Compound & Symmetry & System & Functional & Remark & Result \\
\hline
am-In$_2$O$_3$ & - & O atom (bonded to 4 In; 2.34 Å from the defect) at interstitial H (charge -1; as a hydroxyl; nearest metals In at 2.5 Å, In at 2.5 Å, In at 2.6 Å, In at 2.8 Å and In at 2.8 Å) & DFT-r2SCAN & such values missed their lab check; a learned potential made the glass; it may ionize in a larger cell; metals trap two of the electrons, and in HSE06 such forms are almost never as stable as charge +1; includes a lasting rearrangement of the glass & quadrupole coupling C_Q of ¹⁷O 3.99 MHz; field-gradient asymmetry η 0.33 \\
SiBrCl$_3$* → SiBrCl$_2$* + Cl* on the Si-terminated Mo$_5$Si$_3$(110) surface & - & - & harmonic transition-state theory on optB88-vdW//rev-vdW-DF2 & the same calculation in rev-vdW-DF2 missed its lab check on barriers & log10 of the forward rate constant in s⁻¹ (200 °C) 6.6; log10 of the forward rate constant in s⁻¹ (300 °C) 7.6; log10 of the forward rate constant in s⁻¹ (400 °C) 8.3; log10 of the backward rate constant in s⁻¹ (300 °C, per site at unit coverages) -5.7; log10 of the reaction probability per collision from the gas (300 °C) -4.5 \\
cyclic CH(SiI$_3$)CHCHCHCH adsorbed on Si-terminated NiSi$_2$(111) & - & - & r²SCAN+rVV10//rev-vdW-DF2 & the same calculation in rev-vdW-DF2 missed its lab check & adsorption energy (negative if bound) -1.84 eV; formation energy (against HI(g), SiH4(g), CH4(g) and H2(g)) 2.65 eV \\
short-circuited WSi$_2$(110)/wurtzite AlN(0001)/WSi$_2$(110) capacitor & - & 8 cation planes thick, tetragonal WSi2 strained to fit the film, abrupt single-domain model, at the interface that the polarization points away from & r²SCAN+rVV10 & not checked against measurements; an electrode reconstructed & areal density of contacts from the film's Al to the electrode's Si 1.3 per nm²; shortest length of contacts from the film's Al to the electrode's Si 2.71 Å; mean length of contacts from the film's Al to the electrode's Si 2.71 Å; areal density of contacts from the film's Al to the electrode's W 6.7 per nm²; shortest length of contacts from the film's Al to the electrode's W 3.06 Å; mean length of contacts from the film's Al to the electrode's W 3.19 Å \\
isolated O⁰–Sn⁰ atom pair & - & lowest-lying state found, measured from the free-atom dissociation limit & scalar-relativistic ωB97M-V & not checked against measurements & interaction energy (1.1 Å apart) 37.99 eV; interaction energy (1.2 Å apart) 20.29 eV; interaction energy (1.3 Å apart) 9.037 eV; interaction energy (1.4 Å apart) 2.139 eV; interaction energy (1.5 Å apart) -1.907 eV; interaction energy (1.6 Å apart) -4.118 eV \\
gas-phase reaction CoCp(CO)(thf) → CoCp(CO) + THF & - & thf: tetrahydrofuran & a collision-limit estimate on ωB97M-V//PBE0-D3(BJ) & not checked against measurements; a ground state's spin is unsure & log10 of an upper bound on the high-pressure rate constant in s⁻¹ (200 °C) 12.9 \\
amorphous HfO$_2$ with 6.7 OH per 100 Å² of surface & - & reaction MoCl5 → MoCl4* + Cl* at a full inhibitor layer of (dimethylamino)trimethylsilane (bound by SiMe3(NMe2) + H* → SiC3H9* + C2H7N; 2.5 per nm²), less one molecule per cell,, in-plane cell area 1.19 nm² & r²SCAN+rVV10 & one patch of a glass that a learned potential made & reacting Mo-O distance at the transition state 2.07 Å; reacting Cl-Hf distance at the transition state 2.57 Å; reacting Mo-Cl distance at the transition state 3.69 Å \\
GaCl$_2$⁻ formation through loss of neutral OCH$_2$CF$_3$ in DEA to gaseous GaCl$_2$(OCH$_2$CF$_3$) & - & - & B2GP-PLYP-D3(BJ)//ωB97X-D3(BJ) & not checked against measurements & thermochemical threshold energy at 0 K 0.83 eV \\
bulk Si (Fd-3m) containing B_Si defects at a site fraction of 1.85% (9.2×10²⁰ cm⁻³) & - & neutral dopants arranged periodically, fixed undoped r2SCAN cell, without spin-orbit interaction & DFT-r2SCAN & not checked against measurements & Fermi level below the valence band edge (undoped host with as many holes in jellium) 0.286 eV \\
O1 Ti6 & P$\bar{3}$1c & structure optimized with r2SCAN & DFT-HSE06 & - & ballistic conductance per area (across the (0001) plane) 0.316 ×10¹⁵ S/m²; ballistic conductance per area (across the (10-10) plane) 0.296 ×10¹⁵ S/m²; ballistic conductance per area (across the (11-20) plane) 0.297 ×10¹⁵ S/m²; ballistic conductance per area (across the (10-11) plane) 0.295 ×10¹⁵ S/m² \\
cerium-doped ZrO$_2$ in the polar Pca2_1 phase, Ce on 12.5% of cation sites & - & biaxially strained (-2%) (001) film, one Zr$_{28}$Ce$_4$O$_{64}$ special quasi-random supercell, monodomain state, direction 1 the long axis and direction 3 the polar axis, with P measured from fluorite & r²SCAN+rVV10 & not checked against measurements & piezoelectric constant d33,f of a clamped film (along its normal) -2.70 pm/V \\
otherwise H-terminated Si$_{0.25}$Ge$_{0.75}$(001)-(2×1) & - & band of the antisymmetric deformation of SiH3 bonded to Si (4 modes per cell) at the reacting site after the step Si2H6(g) → SiH3* + SiH3* (at the two atoms of one dimer (bare Si and bare Si)), 2.5 nm² per periodic cell & r²SCAN+rVV10 & the product may have lower forms & harmonic wavenumber of the band's lowest mode 933 cm-1; harmonic wavenumber of the band's highest mode 939 cm-1 \\
B33 ZrAl & - & single-crystalline, (100) top surface, in-plane current with I ⟂ [001], specularity parameter p = 0 at all surfaces & r²SCAN + a Boltzmann size-effect model & not checked against measurements; its bulk resistivity comes from a calculation that missed its lab check & thin-film resistivity at 295 K (5 nm thick) 78.7 μΩ cm; thin-film resistivity at 295 K (10 nm thick) 63.9 μΩ cm; thin-film resistivity at 295 K (20 nm thick) 56.5 μΩ cm \\
H interstitial in amorphous In-Ga-Zn-O (In:Ga:Zn = 1:4:1) & - & 174-atom model no. 5 & HSE06 + transition-state theory with r²SCAN prefactors & a learned potential made the glass; the activation energy is too high, to judge by measurements & log10 of the defect's diffusivity in cm²/s (charge +1, at 100 °C) -21.7; log10 of the defect's diffusivity in cm²/s (charge +1, at 200 °C) -17.2; log10 of the defect's diffusivity in cm²/s (charge +1, at 300 °C) -14.3; log10 of the defect's diffusivity in cm²/s (charge +1, at 400 °C) -12.3 \\
B4 ZnO & - & complex of Zn-site Sn and O-site S, charge +2, C3v symmetry, local vibrational mode: the highest of 2 found about its light atoms, mainly a stretch of Sn-S, in a phonon gap & RPBE at r²SCAN's lattice & its lab check passed, but had no case like this; further local modes may be missing & harmonic wavenumber 350 cm-1 \\
a shorted capacitor of wurtzite Al0.67Sc0.33N (0001) between Ti-ended TiN(111) electrodes & - & 6 cation planes thick, ordered alloy with zigzag chains of the rarer cation, rock-salt TiN strained to fit the film, abrupt single-domain model & r²SCAN+rVV10 & not checked against measurements & mean out-of-plane polar cation-anion offset in the bulk 0.50 Å \\
CH$_3$ on I/Ru(0001) at an I precoverage of 5.9 atoms/nm² & - & slab cell with a surface area of 1.02 nm² & rev-vdW-DF2 & - & net Bader charge on the adsorbate -0.26 e; work function change on adsorption 0.06 eV; highest harmonic wavenumber of the adsorbate 3041 cm-1 \\
AlBr$_2$I* → AlBrI* + Br* on Al/Sc-terminated Al$_3$Sc(111) & - & - & r²SCAN+rVV10//rev-vdW-DF2 & this method puts whole depositions too far uphill & reaction energy (each species adsorbed separately) -0.09 eV \\
Pb3 Si1 Zr5 & P6$_3$/mcm & structure optimized with r2SCAN & r²SCAN + Boltzmann transport with a constant mean free path & not checked against measurements & transverse orbital magnetoresistance Δρ/ρ (averaged over three axes, with field times mean free path at 100 T nm) 4.0 %; transverse orbital magnetoresistance Δρ/ρ (averaged over three axes, with field times mean free path at 1000 T nm) 79 %; longitudinal orbital magnetoresistance Δρ/ρ (averaged over three axes, with field times mean free path at 100 T nm) 2.0 %; longitudinal orbital magnetoresistance Δρ/ρ (averaged over three axes, with field times mean free path at 1000 T nm) 26 % \\
N(CH$_3$)$_2$-covered Al/Ni-terminated NiAl(110) & - & slab cell with a surface area of 0.94 nm² & rev-vdW-DF2 & not checked against measurements; a forced packing, past saturation; may be far too high, as forms that rebuild the surface were set aside & mean formation energy per adsorbate (8.5 per nm², against CH4(g), NH3(g) and H2(g)) 3.47 eV \\
anatase TiO2 with 1 Sc for Ti and 1 Cl for O in 8 formula units & - & lowest arrangement found, stress-free, space group P1, the ideal anatase cell's axes a ≤ b & r²SCAN+rVV10 & not checked against measurements; functionals give different space groups; the cell is polar, so this may be a frozen ferroelectric's response; includes local shifts around the defects & ionic polarization from formal charges 9.1 μC/cm² \\
methyl-functionalized amorphous SiO$_2$ (model of SiOCH) with 2.8 Si-CH$_3$/nm² and 1.4 OH/nm² & - & reaction O-[C3H9Si]* + Ru(EtCp)(dmpd) → O-Ru(EtCp)* + [C3H9Si]dmpd (Ru(EtCp)(dmpd) = (2,4-dimethylpentadienyl)(ethylcyclopentadienyl)ruthenium) at a full inhibitor layer of (dimethylamino)trimethylsilane (bound by SiMe3(NMe2) + H* → SiC3H9* + C2H7N; 0.7 per nm²), in-plane cell area 1.45 nm² & r²SCAN+rVV10 & one patch of a glass that a learned potential made; the slab may have a lower form & reacting Si-C distance at the transition state 2.32 Å; reacting Ru-O distance at the transition state 2.53 Å; reacting Si-O distance at the transition state 1.86 Å; reacting Ru-C distance at the transition state (shortest of 5) 2.15 Å; reacting Ru-C distance at the transition state (longest of 5) 3.40 Å \\
the gas-phase reaction Mo(CO)6 → Mo(CO)5 + CO & - & - & a collision-limit estimate on ωB97M(2)//PBE0-D3(BJ) with Lindemann falloff & not checked against measurements & log10 of an upper bound on the rate constant in s⁻¹ (300 °C, in 100 Pa of N2) 3.5 \\
reactant complex of the gas-phase oxygen transfer Rh(acac) + N2O → RhO(acac) + N2 & - & triplet; acac: acetylacetonate & ωB97X-D3(BJ) & - & N-O distance (bond that the reaction breaks) 1.18 Å; N-O Mayer bond order (bond that the reaction breaks) 1.83; Rh-O distance (bond that the reaction forms) 4.33 Å; Rh-O Mayer bond order (bond that the reaction forms) 0.04 \\